Simulation summary

As2 Eu1 Mg2 (space group P-3m1, no. 164), ε_biax = -1.5% in the (0001) plane, all other strains zero by PBEsol => mean nearest-neighbour distance 2.703 angstrom, shortest bond length from As to its first coordination sphere 2.617 angstrom, maximum distance from As to its first-shell neighbors 2.720 angstrom
NiIn2 (space group Fm-3m), on the lattice of PdIn2 by r2SCAN => mean nearest-neighbour distance 2.769 angstrom, mean distance d_avg of the 8 nearest atoms from the Ni site 2.769 angstrom
Pd3 Ta1 (space group Pmmn, no. 59), lattice fixed to that of TaNi3 by r2SCAN => mean nearest-neighbour distance 2.529 angstrom, mean distance d_avg of the 12 nearest atoms from the Pd site 2.569 angstrom
Te (space group P3121, no. 152), shear strain of +1.5% between the [0001] and [1-100] directions by HSE06 => mean nearest-neighbour distance 2.792 angstrom, shortest bond length from Te to its first coordination sphere 2.791 angstrom, maximum distance from Te to its first-shell neighbors 2.795 angstrom
BaIn2O2 (space group I41/amd), on the lattice of BaAu2O2 by r2SCAN => mean nearest-neighbour distance 2.218 angstrom, mean distance d_avg of the 2 nearest atoms from the In site 2.169 angstrom
C2 Mo4 P1 Zn1 (space group P-6m2, no. 187), lattice fixed to that of Nb4ZnC2P by r2SCAN => mean nearest-neighbour distance 2.298 angstrom, mean distance d_avg of the 3 nearest atoms from the Mo site 2.174 angstrom
Ge1 Sn1 Sr1 Zn2 (space group I4mm, no. 107), lattice fixed to that of SrZn2GaGe by r2SCAN => mean nearest-neighbour distance 2.688 angstrom, mean distance d_avg of the 5 nearest atoms from the Sn site 2.623 angstrom
Au1 In2 Pd1 (space group P-3m1, no. 164), ε_biax = +3% in the (0001) plane, all other strains zero by r2SCAN => mean nearest-neighbour distance 2.778 angstrom, shortest bond length from In to its first coordination sphere 2.813 angstrom, maximum distance from In to its first-shell neighbors 2.921 angstrom
Hf2 N4 V1 Zr1 (space group Pmm2, no. 25), lattice fixed to that of Hf2ZrTaN4 by r2SCAN => mean nearest-neighbour distance 2.237 angstrom, mean distance d_avg of the 6 nearest atoms from the V site 2.231 angstrom
Nb5Ga (space group P2/m), +1.5% uniaxial strain along [100], other dimensions held by r2SCAN => mean nearest-neighbour distance 2.816 angstrom, shortest bond length from Nb to its first coordination sphere 2.783 angstrom, maximum distance from Nb to its first-shell neighbors 3.441 angstrom
Cl1 Cs2 Cu1 (space group Cmcm, no. 63), lattice fixed to that of Cs2AgCl by r2SCAN => mean nearest-neighbour distance 3.207 angstrom, mean distance d_avg of the 2 nearest atoms from the Cu site 2.570 angstrom
Ge1 Sc2 Te1 (space group P63/mmc, no. 194), under uniaxial strain of +3.6% in the [11-20] direction, other dimensions fixed by r2SCAN => mean nearest-neighbour distance 2.811 angstrom, shortest bond length from Sc to its first coordination sphere 2.742 angstrom, maximum distance from Sc to its first-shell neighbors 3.049 angstrom
Ag4 Ga1 Pt2 Si1 (space group P-6m2, no. 187), lattice fixed to that of Mg4Pt2GaSi by r2SCAN => mean nearest-neighbour distance 2.665 angstrom, mean distance d_avg of the 11 nearest atoms from the Ag site 2.870 angstrom
As1 B4 N2 P1 (space group P3m1, no. 156), shear strain of +1.5% between the [11-20] and [0001] directions by r2SCAN => mean nearest-neighbour distance 1.708 angstrom, shortest bond length from As to its first coordination sphere 1.912 angstrom, maximum distance from As to its first-shell neighbors 2.062 angstrom
ordered Sn0.5Ge0.5 (space group Imm2, no. 44), shear strain of +3.38% between the [010] and [100] directions by r2SCAN => mean nearest-neighbour distance 2.567 angstrom, shortest bond length from Ge to its first coordination sphere 2.489 angstrom, maximum distance from Ge to its first-shell neighbors 2.688 angstrom
Al2S3 (space group I41md), on the lattice of Ga2S3 by r2SCAN => mean nearest-neighbour distance 2.235 angstrom, mean distance d_avg of the 4 nearest atoms from the Al site 2.278 angstrom
Bi4Al3GaO12 (space group P-1), on the lattice of Y4Al3GaO12 by HSE06 => mean nearest-neighbour distance 1.963 angstrom, mean distance d_avg of the 8 nearest atoms from the Bi site 2.456 angstrom
Ag3 Cs2 H5 (space group C2/m, no. 12), lattice fixed to that of Cs2Na3H5 by r2SCAN => mean nearest-neighbour distance 2.064 angstrom, first-shell ⟨d⟩ at the Ag site 2.416 angstrom
MgZnO2 (space group P-6m2), +2.4% uniaxial strain along [1-100], other dimensions held by r2SCAN => mean nearest-neighbour distance 2.028 angstrom, shortest bond length from Mg to its first coordination sphere 2.027 angstrom, maximum distance from Mg to its first-shell neighbors 2.138 angstrom
Bi1 Cd1 Cl6 Cs1 (space group P312, no. 149), lattice fixed to that of TlCdBiCl6 by r2SCAN => mean nearest-neighbour distance 2.710 angstrom, mean distance d_avg of the 6 nearest atoms from the Cs site 3.330 angstrom
Ta1 Ti1 W1 (space group Amm2, no. 38), lattice fixed to that of TaWMo by r2SCAN => mean nearest-neighbour distance 2.741 angstrom, mean distance d_avg of the 8 nearest atoms from the Ti site 2.792 angstrom
K2 Se4 Tl1 V1 (space group I-42m, no. 121), under uniaxial strain of +2% in the [001] direction, other dimensions fixed by HSE06 => mean nearest-neighbour distance 2.646 angstrom, shortest bond length from K to its first coordination sphere 3.312 angstrom, maximum distance from K to its first-shell neighbors 3.312 angstrom
Sb2Te5 (space group Fdd2), on the lattice of As2Te5 by PBEsol => mean nearest-neighbour distance 2.773 angstrom, mean distance d_avg of the 3 nearest atoms from the Sb site 2.865 angstrom
As1 I1 S1 (space group P3m1, no. 156), lattice fixed to that of SbSI by HSE06+D3 => mean nearest-neighbour distance 2.717 angstrom, mean distance d_avg of the 3 nearest atoms from the As site 2.576 angstrom
ordered In0.375Ga0.625P0.25As0.75 (space group R3m, no. 160), shear strain of +2.4% between the [1-100] and [0001] directions by r2SCAN => mean nearest-neighbour distance 2.470 angstrom, shortest bond length from P to its first coordination sphere 2.368 angstrom, maximum distance from P to its first-shell neighbors 2.555 angstrom
Au1 P1 Sr1 (space group P63/mmc, no. 194), lattice fixed to that of SrAuAs by r2SCAN => mean nearest-neighbour distance 2.846 angstrom, mean distance d_avg of the 3 nearest atoms from the P site 2.591 angstrom
Ba4 Cu1 Zn1 (space group P4/mmm, no. 123), lattice fixed to that of Ba4AgZn by r2SCAN => mean nearest-neighbour distance 3.489 angstrom, mean distance d_avg of the 8 nearest atoms from the Cu site 3.468 angstrom
Y4ZnSi3 (space group P4/mmm), on the lattice of Y4ZnGa3 by r2SCAN => mean nearest-neighbour distance 3.078 angstrom, mean distance d_avg of the 8 nearest atoms from the Si site 3.080 angstrom
Al2 As1 O8 P1 (space group Cmmm, no. 65), lattice fixed to that of Al2PSbO8 by r2SCAN => mean nearest-neighbour distance 1.797 angstrom, mean distance d_avg of the 6 nearest atoms from the As site 1.879 angstrom
Mg1 Ru4 Zr1 (space group F-43m, no. 216), lattice fixed to that of MgZrFe4 by r2SCAN => mean nearest-neighbour distance 2.618 angstrom, mean distance d_avg of the 6 nearest atoms from the Ru site 2.480 angstrom
Al1 As1 H1 Na1 (space group P63mc, no. 186), under uniaxial strain of +2% in the [11-20] direction, other dimensions fixed by r2SCAN => mean nearest-neighbour distance 2.057 angstrom, shortest bond length from Al to its first coordination sphere 1.657 angstrom, maximum distance from Al to its first-shell neighbors 1.657 angstrom
Pt1 Ti4 Zn1 (space group Cmmm, no. 65), lattice fixed to that of Hf4PtZn by r2SCAN => mean nearest-neighbour distance 2.921 angstrom, mean distance d_avg of the 12 nearest atoms from the Ti site 3.045 angstrom